DFT results

Calculations on interstitial H near the SiO2/Si0.75Ge0.25(110) interface, with the Si0.75Ge0.25 strained to Si (depth 8.5 Å in Si0.75Ge0.25 (interface 2), 2-fold Si coordination for q = +1, 1-fold for q = -1) with HSE06 (remark: one site in one model; a metastable level; this method missed its lab check) yield an ε_vert(0→-1) − E_VBM(Si0.75Ge0.25) of 0.35 eV, a Franck-Condon relaxation energy in charge state -1 after the vertical transition from 0 of 0.12 eV and a 1D configuration coordinate offset ΔQ, charge states 0/-1 of 1.5 amu^½ Å.